{"formula": "HfSn2PtS8", "sg": "C2/m", "xc": "DFT-HSE06", "calculated band gap [eV]": 1.62}
{"formula": "Ga3YN4", "sg": "R3m, #160", "xc": "r2SCAN+D3(BJ)-ATM", "formation energy [eV/atom]": -0.78}
{"formula": "Ti3Ta3Ge2Si", "sg": "P-62m, #189", "xc": "DFT-r2SCAN", "formation energy [eV/atom]": -0.58}
{"formula": "SnMn3", "sg": "P4mm, #99", "xc": "PBEsol+DMFT", "largest lasting moment of a d shell in the paramagnet [μB]": 2.632, "largest instantaneous moment of a d shell [μB]": 3.055}
{"formula": "NbLi2AsO6", "sg": "R-3, #148", "xc": "SevenNet-0 (machine-learned potential)", "remark": "without LO-TO splitting", "highest zone-center phonon frequency [cm-1]": 808}
{"formula": "ZrSc2Zn2", "sg": "I4/mmm, #139", "case": "in the Mg2Sc2Zr lattice", "xc": "r2SCAN+SOC", "density of states within about 0.2 eV of the Fermi level [states/eV per atom]": 0.885}
{"formula": "NiGe3Se2Te2", "sg": "Cm, #8", "case": "in the SnGe3Se2Te2 lattice", "xc": "DFT-HSE06", "density of states within about 0.2 eV of the Fermi level [states/eV per atom]": 0.132}
{"formula": "Pd2In5Sr", "sg": "Immm, #71", "xc": "DFT-r2SCAN", "formation energy [eV/atom]": -0.56}
{"formula": "Al2GaSb3", "sg": "P3m1, #156", "case": "at 8 gigapascals", "xc": "RS-DDH", "calculated band gap [eV]": 1.31}
{"formula": "Ga2CuRu", "sg": "P4/mmm, #123", "case": "in the RuIrGa2 lattice", "xc": "DFT-r2SCAN", "resistivity times mean free path, ρλ (in the basal plane) [10⁻¹⁶ Ω m²]": 8.670, "resistivity times mean free path, ρλ (along c) [10⁻¹⁶ Ω m²]": 12.34}
{"formula": "Au2SnSb", "sg": "R-3m", "case": "+1.5% biaxial strain in the (11-20) plane", "xc": "DFT-r2SCAN", "density of states within about 0.2 eV of the Fermi level [states/eV per atom]": 0.450, "mean Fermi velocity [10⁵ m/s]": 10.24, "energy relative to the unstrained cell [meV/atom]": 2.645, "mean in-plane stress, positive in tension [GPa]": 1.207}
{"formula": "In2CdGeO6", "sg": "R-3, #148", "xc": "DFT-HSE06", "mean electron effective mass [m_e]": 0.22}
{"formula": "Ir2CaSiGe", "sg": "I4mm, #107", "case": "+1% equibiaxial strain in (100)", "xc": "DFT-PBEsol", "lowest optical phonon at the zone centre (negative if imaginary) [cm⁻¹]": 120.9}
{"formula": "CdZn3W4O16", "sg": "P2", "case": "-1% biaxial strain in the (100) plane", "xc": "r2SCAN+D3(BJ)-ATM", "calculated smallest direct gap [eV]": 3.381}
{"formula": "RbCl2F", "sg": "P4/mmm, #123", "case": "uniaxial strain ε = +0.5% along [100]", "xc": "DFT-HSE06", "lowest optical phonon at the zone centre (negative if imaginary) [cm⁻¹]": 57.82}
{"formula": "Pd4Mo", "sg": "R-3m", "xc": "DFT-r2SCAN", "density [g/cm³]": 11.53, "mean distance to the nearest neighbour [Å]": 2.670, "lattice constant a [Å]": 4.385, "lattice constant c [Å]": 13.54, "mean distance from the Pd site to its first shell of neighbours [Å]": 2.804}